Ti$_{2}$S$_{3}$Te (P3m1) by LDA (VWN) -> density of states within about 0.4 eV of the Fermi level 0.664 states/eV per atom
HgPtPdTe$_{3}$ (C2/m) by WC -> density of states within about 0.4 eV of the Fermi level 0.292 states/eV per atom
Hg$_{2}$SrSi$_{2}$ (Imm2), Al$_{Si}$ defect (5-fold site), 25% Al-doped, at a (001) biaxial strain of -1.2% (ordered structure's axes) by GGA-PBE -> density of states within about 0.4 eV of the Fermi level 0.309 states/eV per atom
Ti3PtSi4 (Pm), Al substituting for Si (site 2 of 4), 25% Al by GGA-PBEsol -> density of states within about 0.4 eV of the Fermi level 0.579 states/eV per atom
Zr$_{2}$Hf$_{2}$C$_{3}$N (R-3m), neutral Hf$_{Zr}$ defect, periodic cell with 32 atoms by GGA-PBEsol -> density of states within about 0.4 eV of the Fermi level 0.167 states/eV per atom
AlB2-type hafnium diboride, vanadium substitutional on Hf, sublattice concentration 1/8 by optB88-vdW -> density of states within about 0.4 eV of the Fermi level 0.170 states/eV per atom
Re$_{3}$WB$_{8}$ (Cm), neutral V$_{B}$ defect (site 4 of 4), periodic cell with 24 atoms by optB88-vdW -> density of states within about 0.4 eV of the Fermi level 0.324 states/eV per atom
δ-AuSn (P63/mmc), neutral B interstitial, 32-atom cell by r2SCAN+rVV10 -> density of states within about 0.4 eV of the Fermi level 0.361 states/eV per atom
IrLaGe$_{3}$ (I4mm), In$_{Ge}$ defect (5-fold site), sublattice concentration 1/15 by rev-vdW-DF2 -> density of states within about 0.4 eV of the Fermi level 0.326 states/eV per atom
SnCdTe$_{3}$ (R3m), Sb$_{Sn}$ defect, 25% Sb-doped by WC -> density of states within about 0.4 eV of the Fermi level 0.580 states/eV per atom
Pt$_{2}$Mn$_{5}$Re (P4/mmm), neutral V$_{Pt}$ defect (next to 12 Mn), periodic cell with 32 atoms by GGA-PBE -> density of states within about 0.4 eV of the Fermi level 0.917 states/eV per atom, spin polarisation near the Fermi level -16.65 %, net spin moment of the cell 15.67 μB, largest spin moment on one atom 3.181 μB
InLi$_{4}$Na$_{2}$Sb (R-3m) by GGA-PBEsol -> density of states within about 0.4 eV of the Fermi level 0.324 states/eV per atom
Fe2Ni3Zn (Pmmm), neutral Zn-on-Ni antisite (next to 8 Fe and 4 Ni), 36-atom cell by r2SCAN+rVV10 -> density of states within about 0.4 eV of the Fermi level 0.588 states/eV per atom, spin polarisation near the Fermi level -50.35 %, net spin moment of the cell 42.4 μB, largest spin moment on one atom 2.887 μB
WTaSe$_{2}$Te$_{2}$ (P3m1), biaxially strained by +2% in the (0001) plane by rev-vdW-DF2 (remark: doubtful) -> density of states within about 0.4 eV of the Fermi level 0.410 states/eV per atom
Al$_{3}$Mg (Cmmm), neutral V$_{Mg}$ defect, periodic cell with 32 atoms by GGA-PBE -> density of states within about 0.4 eV of the Fermi level 0.375 states/eV per atom
NiCo$_{2}$Si$_{6}$ (P-3m1) by WC -> density of states within about 0.4 eV of the Fermi level 0.234 states/eV per atom